Calculated properties

Crystal  Symmetry  System  Functional  Remark  Majority-spin fraction of the ballistic conductance [%]
rhodium silicide  Pnma  free-standing [010] NW (diameter 1.06 nm), 20 atoms per repeat, as Rh10Si10, 300 K, current along the wire  r²SCAN  not checked against measurements; magnetic here, unlike the bulk, perhaps spuriously; functionals differ widely on its moments; another spin state competes; another spin state is nearly tied, and may conduct very differently  54